Computed values

DFT-LDA run on tetragonal HfZr₂Cu [P4/mmm, tetragonal] finished: density of states within about 0.2 eV of the Fermi level = 0.768 states/eV per atom, mean Fermi velocity = 3.039 10⁵ m/s
HSE06+D3(BJ) run on monoclinic Sn₂O₃ [C2/m, monoclinic], +1% biaxial strain in the (001) plane (remark: without LO-TO splitting) finished: highest zone-center phonon frequency = 698 cm-1